Computed values

Crystal & Symmetry & System & Functional & Theoretical direct band gap [eV] & lab value \\
\hline
CdZn2Te3 & I-4m2 & [001], [110] shear strain component = +1.5% & HSEsol & 1.874 & - \\
barium metatitanate & Amm2 & - & RPBE & 3.158 & BaTiO3 (tetragonal, P4mm): smallest direct gap 3.13 eV (single crystal, 298 K, from k^2 extrapolation, optical absorption edge) \\
arsenic sulfoiodide & Pnma & - & PBE0@PBE & 2.956 & - \\
GaB7N8 & Imm2 & at 1 GPa & r2SCAN+D4 & 2.145 & - \\
lithium bismuthate & R-3c & - & DFT-r2SCAN & 1.054 & LiBiO3 (Pccn): optical gap 1.8 eV (diffuse reflectance) \\
NiAs-type magnesium selenide & P63/mmc & - & WC & 2.325 & MgSe (zinc blende, F-43m): band gap 4.05 eV (300 K) \\
HfSSe & P3m1 & - & PBE0 & 3.171 & - \\
Sn3PtS6Se2 & Cm & under 3 GPa & DFT-PBEsol & 0.720 & - \\